r2SCAN meta-GGA run on ErB₂C₂ (space group P4/mbm) finished: PDOS(E_F) of erbium 5d orbitals per eV per atom of Er = 0.47, PDOS(E_F) of boron 2p orbitals per eV per atom of B = 0.092, PDOS(E_F) of carbon 2p orbitals per eV per atom of C = 0.063
r2SCAN meta-GGA run on Al₄InCuSe₈ (space group C2) finished: modulus of the indium nuclear quadrupole coupling e²Qq/h = 39.8 MHz, highest In NQR frequency = 6.56 MHz
r2SCAN+rVV10 run on C₁₃H₁₂AgN₃S₂ (space group P1̄) finished: stiffness matrix element C45 = 1.1 GPa, stiffness matrix element C46 = -0.6 GPa, stiffness matrix element C56 = 0.6 GPa
r2SCAN + SOC run on AlHgCsF₆ (space group Imma) finished: r²SCAN energy gap with spin-orbit interaction = 3.11 eV
r2SCAN meta-GGA run on LaNi4Ga8 (space group I4/mmm) finished: interband ε_2 at 0.5 eV = 64, interband ε_2 at 0.75 eV = 45, interband ε_2 at 1 eV = 36, interband ε_2 at 1.25 eV = 27, interband ε_2 at 1.5 eV = 24, interband ε_2 at 2 eV = 21
r2SCAN meta-GGA run on NaTlSiO4 (space group Pnma) finished: theoretical lowest direct bandgap = 1.99 eV, theoretical band gap in the presence of spin-orbit coupling = 1.96 eV
r2SCAN meta-GGA run on Ga₅Sr₂Ge (space group Cmcm) finished: L* value = 80, CIELAB a* = 0.00, b* = -4, CIELAB chroma C* = 4
r2SCAN meta-GGA run on MnPtZn (space group P-62m) finished: theoretical energy gap = 0.00 eV
r2SCAN meta-GGA run on EuLiP₃O₉ (space group P1̄) finished: electron density-of-states effective mass = 0.33 m0, CB effective density of states at room temperature = 4.8e+18 per cm³, energy of the next same-spin conduction band above the lowest conduction band = 1.43 eV, energy separation to the opposite-spin conduction band minimum = 0.14 eV, m_dh* = 48 m0, N_V (300 K) = 8.5e+21 per cm³
r2SCAN+rVV10 run on TlK₂As (space group Pbcm) finished: arsenic 4s band centre (filled states only, Fermi level at zero) = -9.13 eV, As 4p orbital occupancy per atom = 4.2, arsenic 4p band centre (filled states only, Fermi level at zero) = -0.85 eV
r2SCAN + SOC run on CaB2O(OH)6·2H2O (space group P-1) finished: SOC-induced valence-band spin splitting = 0.00 meV, valence-band linear Rashba/Dresselhaus spin-splitting coefficient = 0.00 eV Å, spin splitting Δ_CB = 0.00 meV, CB spin-splitting coefficient α = 0.00 eV Å
r2SCAN meta-GGA run on In₂NbTi₃N₂ (space group P3m1) finished: average net Bader charge per Ti atom = 1.42 e, average net Bader charge per Nb atom = 1.03 e, average net Bader charge per In atom = -0.76 e, average net Bader charge per N atom = -1.89 e
r2SCAN meta-GGA run on SrCaSn4 (space group F-43m) finished: average net Bader charge per Sr atom = 1.32 e, average net Bader charge per Ca atom = 1.35 e, average net Bader charge per Sn atom = -0.67 e
r2SCAN meta-GGA run on FeMnNpU (space group F4̄3m) finished: L* value = 84, CIELAB a* = 0.00, b* = 4, CIELAB chroma C* = 4
r2SCAN meta-GGA run on La4CeN5 (space group I4) finished: average imaginary part of the interband relative permittivity (800–2500 nm) = 5.7
r2SCAN+U run on V₂MnO₆ (space group C2/m) finished: shear elastic modulus = 27.1 GPa, elastic modulus = 65.9 GPa, ν = 0.22, volumetric mass density = 3.57 g cm⁻³, hydrostatic bulk modulus = 21.0 GPa, universal anisotropy index A^U = 7.2
r2SCAN meta-GGA run on Cu3Au3Zn (space group P63/m) finished: reflectivity (450 nm) = 62 %, reflectivity (550 nm) = 72 %, reflectivity (633 nm) = 79 %, reflectivity (650 nm) = 80 %
r2SCAN+rVV10 run on UTl₂Se₂S₂ (space group Immm) finished: Tl 6s orbital occupancy per atom = 1.8, Tl 6s-band center vs. VBM (occupied states) = -4.36 eV, Tl 6p orbital occupancy per atom = 1.0, U 6d orbital occupancy per atom = 2.9, U 5f orbital occupancy per atom = 2.8, U 5f-band center vs. VBM (occupied states) = -1.59 eV
r2SCAN meta-GGA run on PbNaF₅ (space group C2/c) finished: EFG tensor eigenvalue V_zz for Na = -0.89 ×10²¹ V/m², asymmetry parameter of the electric field gradient at Na = 0.06, modulus of the sodium nuclear quadrupole coupling e²Qq/h = 2.25 MHz, highest Na NQR frequency = 1.13 MHz, EFG tensor eigenvalue V_zz for Pb = 39.1 ×10²¹ V/m², asymmetry parameter of the electric field gradient at Pb = 0.15
r2SCAN meta-GGA run on Fe₇Sc₃B₂ (space group R3̄m) finished: site-projected magnetic moment of B = -0.18 μ_B
r2SCAN meta-GGA run on CrMnPt2 (space group Pmmm) finished: ħω_p = 3.95 eV, r.m.s. Fermi speed = 4.27 ×10⁵ m/s, resistivity–mean free path product (ρλ) = 15.3 ×10⁻¹⁶ Ω m², minimum plasma frequency = 3.66 eV, highest plasma frequency ω_p in any direction = 4.15 eV, electrical resistivity times electron mean free path (ρ·λ) for transport along the best axis = 14.2 ×10⁻¹⁶ Ω m²
r2SCAN meta-GGA run on Ti5Sn2C3 (space group R-3m) finished: λ at the reflectance dip = 400 nm, dip reflectivity R_dip = 44 %
r2SCAN meta-GGA run on IrNpSrO₆ (space group P3̄1c) finished: energy separation to the next valence band of the same spin = 0.02 eV
r2SCAN+rVV10 run on Tl₂K₂Te₂Se (space group C2/m) finished: mean K Bader volume = 23.5 Å3, mean Tl Bader volume = 33.1 Å3, mean Te Bader volume = 51.3 Å3, mean Se Bader volume = 40.6 Å3
r2SCAN meta-GGA run on Cu₆Mg₆Ca (space group Immm) finished: reflectivity (450 nm) = 61 %, reflectivity (550 nm) = 80 %, reflectivity (633 nm) = 85 %, reflectivity (650 nm) = 86 %
r2SCAN meta-GGA run on Ga₂Hf (space group Imma) finished: shortest Ga–Ga bond length = 2.50 Å, NN Hf–Ga separation = 2.85 Å
r2SCAN+rVV10 run on BiLiNa₂Br₆ (space group R3) finished: ΔH_f = -1.38 eV atom⁻¹
r2SCAN+rVV10 run on Au₂SrBa₃ (space group C2/m) finished: total magnetic moment per atom = 0.05 Bohr magnetons per atom
r2SCAN meta-GGA run on AgKCsF₆ (space group C2) finished: fully spin-polarised energy range at the top of the valence band = 1.03 eV, energy of the other spin channel's band edge above the conduction band minimum = 0.32 eV
r2SCAN meta-GGA run on Mg₂BaSi₂ (space group I4/mmm) finished: unscreened plasma energy of the conduction electrons = 1.98 eV, minimum Drude plasma frequency over polarization directions = 1.69 eV, lowest plasmon energy = 12.21 eV, solar-weighted absorptance of an optically thick sample = 55 %, fraction of daylight transmitted by a 10-nm-thick film = 23 %, bandwidth of hyperbolic dispersion = 0.00 eV
r2SCAN+rVV10 run on Bi₂MgRa₂ (space group Ibam) finished: theoretical lowest direct bandgap = 0.95 eV, theoretical band gap in the presence of spin-orbit coupling = 0.48 eV
r2SCAN+rVV10 run on PbCa₅Br₁₂ (space group C2/m) finished: EFG tensor eigenvalue V_zz for Pb = 6.41 ×10²¹ V/m², asymmetry parameter of the electric field gradient at Pb = 0.00